barium digermanide (BaGe₂) (No. 227) was studied in DFT (r2SCAN), where its formation energy from the elements equals -0.4 eV per atom.
Within hybrid DFT (HSE06), LiCuS (No. 63) is found to have a computed min. direct gap of 2.87 eV.
Within the Bethe-Salpeter equation (on r2SCAN's bands), K₂PdH₄ (No. 139) is found to have a Bethe-Salpeter binding energy E_b of the first singlet exciton of 1.596 eV, an energy separation from S_1 to the first bright excitonic state of 422 meV, a first bright exciton's total oscillator strength of 1.91 per nm³, a first bright exciton's oscillator strength in its most strongly absorbed polarisation of 5.7 per nm³ and a singlet–triplet energy gap ΔE_ST of 479.1 meV.
PdPtTe2 (R3m) was studied in r2SCAN+rVV10, from the Fermi surface, where its average plasma frequency equals 6.17 eV.
Within DFT (r2SCAN), Tm₂Cd₄Zn₃ (No. 12) (remark: 4f moments left out) is found to have a net magnetization of 0.0 μB per atom.
Cu₂MoSe₄ (No. 121) was studied in DFT (r2SCAN), where its electron effective mass equals 1.98 m0.
Within r2SCAN, averaged at 300 K, Na3Ge3AsP2 (P3m1) is found to have a mean hole effective mass m_h* of 0.45 m0.
Within DFT (r2SCAN), LuAg₂Si₂ (No. 139) is found to have a frequency of the highest optical mode at q = 0 neglecting LO–TO splitting of 518 cm-1, a wavenumber of the softest optical phonon of 81 cm-1 and a frequency of Lu vibrating in phase with its periodic images of 78 cm-1.